Simulation summary

Sr₂SnSe₃ in Immm
functional: r²SCAN+rVV10
energy of formation: -1.71 eV/atom

chalcopyrite-type BeSiP₂, T = 300 K
functional: r2SCAN meta-GGA
lattice thermal conductivity: 130 W/(m K)
isotopically pure lattice thermal conductivity: 130 W/(m K)
lattice thermal conductivity in 100 nm grains: 31 W/(m K)
lattice thermal diffusivity: 68 mm²/s
isochoric heat capacity: 1.86 MJ/(m³ K)
heat capacity weighted anharmonic linewidth percent of frequency: 0.24

Y3ScO6 in Ia-3, electrons
functional: r²SCAN + spin-orbit coupling
highest power factor over relaxation time (300 K): 3.3 ×10¹⁰ W/(m K² s)
highest power factor over relaxation time (600 K): 8.5 ×10¹⁰ W/(m K² s)
highest power factor over relaxation time (900 K): 13 ×10¹⁰ W/(m K² s)

rhodium trifluoride in R-3c, T = 300 K
functional: r2SCAN meta-GGA
lattice thermal conductivity: 26 W/(m K)
isotopically pure lattice thermal conductivity: 26 W/(m K)
lattice thermal conductivity in 100 nm grains: 15 W/(m K)
lattice thermal diffusivity: 9.4 mm²/s
isochoric heat capacity: 2.80 MJ/(m³ K)
heat capacity weighted anharmonic linewidth percent of frequency: 1.7

ordered W₀.₅Mo₀.₅S₂ in Cmm2, CB electrons
functional: r²SCAN + spin-orbit coupling
remark: The undoped crystal's own electrons and holes change the coefficient by 10 μV/K or more up to 10¹⁸ per cm³ at 900 K, and the second set's often at heavier doping and lower temperature too. Those values hang on the gap, and on giving electrons and holes the same relaxation time. r2SCAN usually makes a gap too narrow. HSE06 gives these bands a gap of 1.49 eV
Seebeck coefficient at 600 K (doping 1e+18 per cm³): -687 μV/K
Seebeck coefficient at 600 K (doping 1e+19 per cm³): -490 μV/K
Seebeck coefficient at 600 K (doping 1e+20 per cm³): -300 μV/K
Seebeck coefficient at 600 K (doping 1e+21 per cm³): -136 μV/K

alpha-rhombohedral boron, T = 300 K
functional: r2SCAN meta-GGA
frequency below which heat is carried (50%): 174 cm-1
frequency below which heat is carried (90%): 369 cm-1

AlTaO4 in Pnc2, electrons
functional: HSE06 + spin-orbit coupling
Seebeck coefficient at 900 K (doping 1e+18 per cm³): -858 μV/K
Seebeck coefficient at 900 K (doping 1e+19 per cm³): -660 μV/K
Seebeck coefficient at 900 K (doping 1e+20 per cm³): -462 μV/K
Seebeck coefficient at 900 K (doping 1e+21 per cm³): -263 μV/K

Ca₂CrN₃ in P-1
functional: r2SCAN meta-GGA
vibrational free energy (50 K): 70 meV/atom
vibrational free energy (100 K): 68 meV/atom
vibrational free energy (200 K): 60 meV/atom
vibrational free energy (298 K): 44 meV/atom
vibrational free energy (600 K): -39 meV/atom
vibrational free energy (1000 K): -205 meV/atom

CuBe₂GaS₄ in I-42m
functional: r2SCAN meta-GGA
remark: signs depend on the cell's orientation
electrons' part of the Pockels coefficient (r41): -0.18 pm/V
electrons' part of the Pockels coefficient (r63): -0.18 pm/V

InSn(BF₄)F₂ in C2
functional: HSE06 hybrid DFT
electronic permittivity: 2.47
refractive index: 1.57
birefringence: 0.061
reflectance below the gap: 0.049
electronic polarisability: 13.6 Å³ per formula unit

CuBe2GaTe4 in I-42m, at 600 K
functional: r²SCAN+rVV10
lattice thermal conductivity (a): 9.8 W/(m K)
lattice thermal conductivity (b): 9.8 W/(m K)
lattice thermal conductivity (c): 8.3 W/(m K)

KYHP₃O₁₀ in P-1
functional: r2SCAN meta-GGA
electron Frohlich coupling: 3.11
electron polaron binding: 184 meV
electron polaron mass: 1.0 m_e
hole Frohlich coupling: 9.79
mean longitudinal polar phonon: 57 meV

Tl₂Sn₂S₃ in C2/c
functional: r²SCAN+rVV10
vibrational free energy (50 K): 21 meV/atom
vibrational free energy (100 K): 12 meV/atom
vibrational free energy (200 K): -18 meV/atom
vibrational free energy (298 K): -60 meV/atom
vibrational free energy (600 K): -232 meV/atom
vibrational free energy (1000 K): -520 meV/atom

Au₂AsP₂ in C2/m, positive charge carriers (holes)
functional: r²SCAN + spin-orbit coupling
remark: The undoped crystal's own electrons and holes change the coefficient by 10 μV/K or more up to 10²⁰ per cm³ at 300 K, up to 10²⁰ at 600 K and up to 10²⁰ at 900 K, and the second set's often at heavier doping and lower temperature too. Those values, of which some even have their sign reversed, hang on the overlap, and on giving electrons and holes the same relaxation time. r2SCAN can close a real gap. HSE06 gives these bands no gap
highest power factor over relaxation time (300 K): 9.0 ×10¹⁰ W/(m K² s)
highest power factor over relaxation time (600 K): 22 ×10¹⁰ W/(m K² s)
highest power factor over relaxation time (900 K): 33 ×10¹⁰ W/(m K² s)

ScFe₄Al₈ in I4/mmm, Fe 2p, reference: LaFePO, in space group 129
functional: r2SCAN meta-GGA
binding energy from the Fermi level: 707.01 eV
binding energy shift: 0.21 eV
initial state part of the shift: 0.20 eV
screening part of the shift: 0.01 eV

Ba₂AuScO₆ in Fm-3m
functional: r2SCAN meta-GGA
electronic permittivity: 5.91
ionic permittivity: 17.0
refractive index: 2.43
birefringence: 0.000
reflectance below the gap: 0.174
electronic polarisability: 20.3 Å³ per formula unit